crystal  space group  case  experiment  method  remark  result
a-Si3N4 with 4.3 NH2/nm² and 4.3 NH/nm²  -  reaction N-H* + Ru(cymene)(chd) → N-Ru(cymene)(chd·H)* (Ru(cymene)(chd) = (1,3-cyclohexadiene)(p-cymene)ruthenium) at a full inhibitor layer of acetic acid (bound by AcOH + NH2* → C2H3O2* + NH3; 4.3 per nm²), less one molecule per cell,, 1.16 nm² surface unit cell, gas-phase pressure of 10 Pa  -  transition-state theory on r2SCAN+rVV10  not checked against measurements; a spectator ligand has slipped on or left its metal; an unconfirmed saddle; its edge-sharing tetrahedra may be unusually reactive; one patch of a glass that a learned potential made; the slab has a lower form; with estimated vibrations  Arrhenius activation energy of the reaction from the adsorbed state at 250 °C 2.21 eV; log10 of the forward prefactor in s⁻¹ at 250 °C, with the adsorbed state as the initial state 14.2; log10(k/s⁻¹) from the adsorbed state at 250 °C -7.0; log10 of the reverse rate constant in s⁻¹ at 250 °C 4.8; log10(forward TOF / s⁻¹) at 250 °C, without the back reaction -12.6
bond-breaking step that turns adsorbed Al(C2H5)2Cl into adsorbed Al(C2H5)2 plus chlorine adatom on Al/Sc-terminated Al3Sc(111)  -  -  -  r2SCAN+rVV10//rev-vdW-DF2  the same calculation in rev-vdW-DF2 missed its lab check; no saddle was found on the path  ΔE_max of the proposed path vs. adsorbed reactant 0.09 eV; energy of the highest point on the proposed path relative to the gas-phase reactant -1.66 eV
L12 Al3Sc(111) / one sheet of graphene / L12 Al3Sc(111) junction  -  listed from the bottom up, matched at 3:16:3 surface cells, strained by up to 0.9%, each crystal's close-packed rows turned from the last one's by 30° then 30°, the two leads aligned, taking the sheet's zigzag rows  -  r2SCAN+rVV10  the same calculation in r2SCAN missed its lab check; an idealized interface  work of adhesion (between the graphene and the upper Al3Sc) 0.34 J/m²
GeH4 on p(2×2)-O/Ir(111), 0.25 ML O in fcc hollows  -  molecular adsorption, coverage 0.98 nm⁻²  -  rev-vdW-DF2  not checked against measurements; at best metastable, as a reacted form is lower in r2SCAN+rVV10  ΔE_ads (negative means binding) -0.24 eV
La substituted at the Ti position in non-crystalline TiN  -  average over sites  -  DFT-r2SCAN  not checked against measurements; a learned potential made the glass; sites were chosen for an easy hop of the host's atom  migration energy for exchange with a neighbouring Ti vacancy 0.78 eV
(Zn, Ti)-codoped w-AlN with Zn on 8.33% and Ti on 8.33% of cation sites  -  (0001) layer biaxially strained by +1%, one Al40Zn4Ti4N48 quasirandom cell, no configurational averaging  -  DFT-PBEsol  the same calculation in r2SCAN+rVV10 missed its lab check  in-plane optical dielectric constant (perpendicular to c) 5.15; high-frequency dielectric constant parallel to the c axis 5.62
hydroxylated (-111) face of monoclinic-phase HfO2 bearing 2.3 terminal and 2.3 bridging OH groups per square nanometer  -  O atom (bonded to C and Hf) of intact adsorbed Hf(OMe)4, adsorbate coverage of 0.76 per nm²  -  r2SCAN ΔSCF on r2SCAN+rVV10 geometries  its lab check passed, but had no case like this; a bond of the surface opens  O 1s XPS peak position on a binding-energy scale zeroed at the adsorbate-free surface's vacuum level and calibrated with one measured line 536.58 eV; ΔEB(O 1s) relative to the substrate line 1.38 eV; initial-state component of the O 1s binding energy shift with respect to the substrate line 0.32 eV; ΔBE_final(O 1s) vs. substrate peak 1.06 eV
adsorbate-free TiN(100) versus a-Si3N4 with coverages of 4.3 NH2 nm⁻² and 4.3 NH nm⁻²  -  initial uptake of (2,4-dimethylpentadienyl)(ethylcyclopentadienyl)ruthenium after the inhibitor bis(dimethylamino)dimethylsilane (100 Pa; a layer with a one-molecule gap in each cell wherever it stays), p_precursor = 10 Pa  -  transition-state theory on r2SCAN+rVV10 (no better than guessing on published processes)  this method missed its lab check on sticking probabilities; first steps on ideal surfaces, not a film's selectivity; one patch of a glass that a learned potential made; the limits are for a further step that takes 1 s or no time; the slab has a lower form; this approach missed its lab check on selectivity; uptake on Si3N4 may be too low; uptake on TiN(100) is rough  lower end of the estimated range of log10 of the TiN(100) versus Si3N4 uptake-rate ratio at 150 °C -11.5; lower end of the estimated range of log10 of the TiN(100) versus Si3N4 uptake-rate ratio at 350 °C 3.8; upper limit of the common logarithm of the ratio of the uptake rate on the (100) surface of TiN to that on Si3N4 at 150 °C -3.8; upper limit of the common logarithm of the ratio of the uptake rate on the (100) surface of TiN to that on Si3N4 at 350 °C 7.6
gas-phase reaction Al(NEtMe)3 → Al(NHMe)(NEtMe)2 + C2H4  -  -  -  ωB97M-V//PBE0-D3(BJ)  not checked against measurements  ΔH‡ (298 K), one step 282.9 kJ/mol; one-step free-energy barrier, ΔG‡, at T = 298 K and p = 1 bar 282 kJ/mol; one-step free-energy barrier, ΔG‡, at T = 500 K and p = 1 bar 282 kJ/mol; one-step free-energy barrier, ΔG‡, at T = 700 K and p = 1 bar 282 kJ/mol
the reaction SiF2I2* → SiFI2* + F* on Ni/Si-terminated NiSi(111)  -  -  -  harmonic transition-state theory on optB88-vdW//rev-vdW-DF2  the same calculation in rev-vdW-DF2 missed its lab check on barriers; only an estimate, as no saddle converged  log10 of the forward rate constant in s⁻¹ at 200 °C 2.3; log10 of the forward rate constant in s⁻¹ at 300 °C 4.1; log10 of the forward rate constant in s⁻¹ at 400 °C 5.4; log10 of the reverse reaction rate per site in s⁻¹ at unit coverages and 300 °C -8.1; log10 of the reaction probability per gas-surface collision at 300 °C -7.6
rutile O2Ti  P4_2/mnm  Mg_Ti center, charge -1, spin 1/2, about Cs symmetry, nucleus: Ti with 6 O at 1.84 to 2.08 Å, 2.08 Å from the atom with the most spin  -  DFT-HSE06  this charge is never the stable one  ⁴⁷Ti Fermi contact term a_iso 3.50 MHz; ⁴⁷Ti anisotropic hyperfine coupling b (A∥ = a + 2b) -0.18 MHz; ⁴⁷Ti QCC -20.6 MHz; asymmetry parameter η 0.04; Voronoi spin population of the atom -0.019 electrons; s-orbital spin population in the atom's PAW sphere -0.001 electrons
the reaction CH3NHCHCH2* → CH3NHCCH2* + H* on Co/Si-terminated CoSi(100)  -  -  -  rev-vdW-DF2  -  carbon-hydrogen distance in the activated complex (bond being broken) 1.53 angstrom; magnitude of the imaginary frequency at the transition state in the rigid-slab approximation 714 cm^-1; net charge on the adsorbate at the saddle point (Bader partitioning) -0.39 e; change in forward activation energy on including zero-point energy -0.18 eV
diffusion of the Si self-interstitial along the (112)[1-10] symmetric tilt grain boundary in C11b WSi2  -  -  -  DFT-PBEsol  not checked against measurements  segregation energy relative to the same defect in bulk WSi2 (negative = favourable) -4.97 eV
amorphous multicomponent oxide with In, Ga and Zn cations in a mole ratio of 1:4:1  -  In atom (neighbours O at 2.08, 2.10, 2.13, 2.15 and 2.26 Å; nearest metal Ga at 3.10 Å; 6.3 Å from the defect) at an O vacancy holding one H (charge 0; as H on metal; the missing O was bonded to 3 Ga; nearest metals Ga at 1.8 Å, Ga at 2.0 Å, Ga at 2.3 Å, In at 2.9 Å and Zn at 3.1 Å)  -  HSE06 on r2SCAN geometries  a learned potential made the glass; the structure isn't a minimum in HSE06; this form is never the stable one in HSE06  s-orbital spin population in the atom's PAW sphere 0.002 electrons; p-electron spin moment of the atom within its PAW sphere 0.001 electrons; nd↑ − nd↓ in the atom's PAW sphere 0.000 electrons
SiGe (space group F-43m) doped with 2.2×10²⁰ cm⁻³ P occupying 0.926% of the Si sublattice  -  ordered alloy, neutral dopants in a periodic supercell, undoped r2SCAN lattice parameters, without SOC  -  LAK on r2SCAN geometries  the same calculation in HSE06 missed its lab check  optical effective mass of the undoped host in the rigid-band approximation at the same electron concentration 0.319 mₑ; unscreened plasma energy of the undoped host in the rigid-band approximation at the same electron concentration 0.968 eV
W(110) with 0.9×10¹⁴ F/cm² on its terrace  -  etch step *WO + *F → WOF(g) (the W is an adatom, and takes F from the terrace), periodic surface cell, 1.13 nm² in area  -  transition-state theory on r2SCAN+rVV10  not checked against measurements; the products lie above the transition state  log10 of the rate coefficient for barrier crossing in s⁻¹ at 25 °C -5.0; log10 of the rate coefficient for barrier crossing in s⁻¹ at 250 °C 2.7; log10 of the rate coefficient for barrier crossing in s⁻¹ at 600 °C 6.8
Ruddlesden-Popper Ba2SnO4  -  stress-free  -  HSE06 on r2SCAN+rVV10 geometries  not checked against measurements  energy relative to 1 perovskite BaSnO3 + 1 rock-salt BaO -454.7 meV per formula unit
a free-standing (010) film of 6 cation layers cut from polar orthorhombic (Pca21) ZrO2  -  polar axis c, 2×1 cell, bare  -  r2SCAN+rVV10  the same calculation in HSE06 missed its lab check; the k-mesh can miss a band edge  depth of the bulk valence band maximum below the average of the two surface vacuum levels 8.29 eV
Zr5Sn3Si  P63/mcm  r2SCAN structure  -  LAK  -  (ρ₀λ)_a, constant mean free path 33.8 ×10⁻¹⁶ Ω m²; (ρ₀λ)_c, constant mean free path 14.6 ×10⁻¹⁶ Ω m²; ρ×λ figure of merit (constant mean free path, from the isotropic average of the conductivity tensor) 23.5 ×10⁻¹⁶ Ω m²
surface reaction CH3N(CH)CHCN(CH2)CH3_ads → CH3N(C)CHCN(CH2)CH3_ads + H_ads on single-crystal Co(0001)  -  -  -  rev-vdW-DF2  this method missed its lab check  Ea from the adsorbed reactant 0.54 eV
gaseous HfCl3(dmp)⁺  -  doublet, cation of: trichloro(3-dimethylaminopropyl)hafnium  -  ωB97X-D3(BJ)  -  shortest distance from the central hafnium atom to a ligand chlorine atom 2.302 angstrom; maximum Hf–Cl distance (central atom to ligand) 2.309 angstrom; hafnium–carbon distance (centre to ligand) 2.770 angstrom; Hf–N interatomic distance 2.261 angstrom; θ_min(C–Hf–Cl) 78 °; ∠(C–Hf–Cl)_max 165 °
the gas-phase dissociative ionization e⁻ + InMe(NCO) → InMe⁺ + NCO + 2 e⁻  -  -  -  ωB97M-V//ωB97X-D3(BJ)  not checked against measurements  thermochemical threshold at 0 K 9.98 eV
one Al atom on free-standing monolayer 1H-NbS2 with two S vacancies, one in each face and as close as they can be  -  -  -  rev-vdW-DF2  the same calculation in r2SCAN+rVV10 missed its lab check  E_ads at the most favorable site, referenced to the isolated atom, positive for binding 3.89 eV; energy at the top of the pass-through barrier, relative to the atom far from the sheet -2.21 eV; E_f at the lowest-energy site (μ_Al = bulk Al) -0.55 eV; transition-state energy for passing through the sheet, relative to bulk Al 1.13 eV; most favorable site energy, adatom on the perfect sheet as reference -0.07 eV; transition-state energy for passing through the sheet, relative to an adatom on the pristine sheet 1.61 eV
amorphous In-Zn oxide (In:Zn = 1:3)  -  O atom (neighbours Zn at 1.90 Å (which has 3 O), Zn at 1.96 Å (4 O), Zn at 2.07 Å (4 O), In at 2.23 Å (6 O); 2.18 Å from the defect) at an O vacancy (charge +1; the missing O was bonded to 1 In and 3 Zn; nearest metals Zn at 1.9 Å, Zn at 2.0 Å, Zn at 2.1 Å, In at 2.2 Å and Zn at 3.1 Å)  -  LAK on r2SCAN geometries  a learned potential made the glass; it may ionize in a larger cell; this form is never the stable one in HSE06  s-orbital spin population in the atom's PAW sphere 0.005 electrons; p-electron spin moment of the atom within its PAW sphere 0.053 electrons
propene adsorbed on α-cristobalite SiO2(101) with 4.9 single silanols per nm²  -  coverage 0.61 per nm², intact  -  HSE06-D3//r2SCAN+rVV10  the same calculation in r2SCAN+rVV10 missed its lab check  ΔE_ads (negative means binding) -0.49 eV
Zn in place of one Si atom in the top plane of the Ru/Si-terminated CsCl-type RuSi(110) surface  -  -  -  rev-vdW-DF2  -  vertical offset of Zn above the highest atoms of the clean substrate 0.35 angstrom; off-site relaxation distance of zinc 0.35 angstrom; minimum Zn–Ru interatomic distance 2.66 angstrom; minimum Zn–Si interatomic distance 2.86 angstrom; Bader charge on Zn 0.28 e; maximum host-atom displacement Δr_max 0.09 angstrom
the gas-phase reaction BCl2Br → BCl2 + Br  -  -  -  CCSD(T)//PBE0-D3(BJ)  not checked against measurements  DH_298 (bond dissociation enthalpy) 414.0 kJ/mol
Mo  Im-3m  (523) face, stepped surface with (211) terraces, unreconstructed  Mo (Im-3m): mean surface energy = 1.96 J/m² (solid-vapor, at the melting point)  RPBE on rescaled PBEsol geometries  not checked against measurements  E_surf 2.82 J m-2
CaF2  Fm-3m  Na diffusing interstitially, path: the lowest for long-range travel, charge +1  -  DFT-PBEsol  not checked against measurements  ΔP_min, lowest principal value of the transition-state elastic dipole tensor less the orientational average of the ground-state one (P > 0 for expansion) 2.5 eV; ΔP2 (ΔP1 ≤ ΔP2 ≤ ΔP3), principal values of the saddle-point elastic dipole minus the orientation-averaged ground-state dipole, positive = expansive 3.8 eV; maximum eigenvalue of the elastic dipole difference P_saddle − ⟨Pgs⟩, with ⟨ ⟩ the average over orientations (positive = expansive) 9.4 eV
gaseous Si(OMe)2(OiPr)  -  name: isopropoxodimethoxosilicon  -  ωB97M-V without VV10//ωB97X-D3(BJ)  -  magnitude of the dipole moment 0.48 D
amorphous multicomponent oxide with In, Ga and Zn cations in a mole ratio of 1:1:2  -  O atom (neighbours Zn at 1.93 Å (which has 4 O), In at 2.08 Å (5 O), In at 2.17 Å (6 O); 3.85 Å from the defect) at an O vacancy holding two H (charge 0; as two H on metals; the missing O was bonded to 3 In and 1 Zn; nearest metals In at 2.1 Å, Zn at 2.3 Å, In at 2.5 Å, In at 2.6 Å and Zn at 3.4 Å)  -  HSE06 on r2SCAN geometries  such values missed their lab check; a learned potential made the glass; includes a lasting rearrangement of the glass  C_Q(¹⁷O) 4.48 MHz; electric field gradient asymmetry parameter 0.47
Si4O5N2 on Si(001)  -  O atom (bonded to 2 Si at 1.61 to 1.62 Å with an angle of 148°; 3.0 Å from the defect's centre; 2.6 Å into the amorphous Si4O5N2 from the interface) at an N dangling bond (backed by two Si) with S in place of the N (charge 0; 4.8 Å into the amorphous Si4O5N2 from the interface) in a stack  -  HSE06 ΔSCF  atoms' shifts narrowly missed their lab check; one small model of the interface  ΔBE (O 1s, same atom, with defect minus without) 0.06 eV